Computed values

NaInS2 (space group R-3m) was studied in DFT (LDA), where its directionally averaged hole effective mass (harmonic mean) equals 0.744 mₑ.

Within DFT-PBEsol, BeWO4 (space group F-43m) (remark: doubtful) is found to have a directionally averaged hole effective mass (harmonic mean) of 2.242 mₑ.

Within DFT-r2SCAN, cristobalite-type BAsO4 (space group I-4) (at 3 GPa) (remark: doubtful) is found to have a directionally averaged hole effective mass (harmonic mean) of 2.193 mₑ.

Within DFT-PBE, ordered Hf₀.₅Zr₀.₅SiO₄ (space group I4̄m2) is found to have a directionally averaged hole effective mass (harmonic mean) of 2.423 mₑ.

ordered Ge₀.₂₅Si₀.₇₅ (space group P3m1) (biaxial ε∥ = -0.8%, (0001) plane) was studied in AM05, where its directionally averaged hole effective mass (harmonic mean) equals 0.208 mₑ, its energy difference ΔE with respect to the unstrained lattice equals 1.800 meV atom⁻¹ and its half-trace of the in-plane stress tensor (compression negative) equals -1.754 GPa.

CaAl₂C₂ (space group P3̄m1) was studied in DFT-PBE, where its directionally averaged hole effective mass (harmonic mean) equals 0.475 mₑ.

In the lab, SiC (F-43m) shows a hole mass of 0.45 m_e (3C). zinc blende SiC was studied in DFT (LDA), where its directionally averaged hole effective mass (harmonic mean) equals 0.502 mₑ.

Within DFT-PBEsol, chalcopyrite-type LiPN₂ ([100] axis strained uniaxially by +1%) (remark: doubtful) is found to have a directionally averaged hole effective mass (harmonic mean) of 1.192 mₑ.

Al2PAs (space group R3m) was studied in DFT (LDA), where its directionally averaged hole effective mass (harmonic mean) equals 0.286 mₑ.

Ca₂PI (space group R3̄m) (-2.4% biaxial strain parallel to (112̄0), zero out-of-plane strain) was studied in DFT-PBEsol, where its directionally averaged hole effective mass (harmonic mean) equals 0.619 mₑ, its energy difference ΔE with respect to the unstrained lattice equals 9.879 meV atom⁻¹ and its half-trace of the in-plane stress tensor (compression negative) equals -2.355 GPa.

AgAuS (space group Cmcm) was studied in DFT-PBEsol, where its directionally averaged hole effective mass (harmonic mean) equals 0.118 mₑ, its Hill shear modulus equals 13.20 GPa, its Hill Young's modulus EH equals 35.63 GPa, its νH equals 0.350 and its longitudinal sound velocity vl (polycrystalline) equals 2.469 km/s.

Cs2RbI3 (space group P-3m1) was studied in DFT-PBEsol, where its directionally averaged hole effective mass (harmonic mean) equals 0.851 mₑ, its Hill shear modulus equals 7.61 GPa, its Hill Young's modulus EH equals 19.11 GPa, its maximum phonon frequency at Γ (simulation cell) equals 65.06 cm-1, its ΔE_mix vs. Pm3̄m CsI and Pm3̄m RbI equals 3.932 meV atom⁻¹ and its νH equals 0.255.

As measured, unstrained CdTe (zincblende, F-43m) has a hole mass of 0.66 m_e. Within PBE+D3(BJ), CdTe (+1.5% biaxial strain parallel to (001), zero out-of-plane strain) is found to have a directionally averaged hole effective mass (harmonic mean) of 0.145 mₑ.

fluorite-type BaCl₂ (external pressure of 4 GPa) was studied in PBEsol+D3, where its directionally averaged hole effective mass (harmonic mean) equals 0.959 mₑ.

Within DFT-PBEsol, ordered Mg₀.₅Zn₀.₅O (space group P4/mmm) (applied [001]–[100] shear of +1.5%) (remark: doubtful) is found to have a directionally averaged hole effective mass (harmonic mean) of 0.741 mₑ.

Within DFT-PBEsol, ordered In₀.₂₅Ga₀.₅Al₀.₂₅As (space group P4̄m2) is found to have a directionally averaged hole effective mass (harmonic mean) of 0.074 mₑ.